Q: What does CCSD(T)//ωB97X-D3(BJ) give for the gas-phase ligand exchange BCl3 + Al(CH3)3 → BCl2CH3 + Al(CH3)2Cl (remark: not checked against measurements)?
A: The ΔrH(298 K) is -114.7 kJ mol⁻¹.

Q: What does PBE0-D3(BJ) give for the gas-phase reaction Si(NEt2)4 → Si(NHEt)(NEt2)3 + C2H4 (remark: not checked against measurements)?
A: The ΔH_rxn at 298 K is 82.6 kJ mol⁻¹ and the molar reaction entropy Δ_rS_m at 298 K and 1 bar is 194 J/(mol K).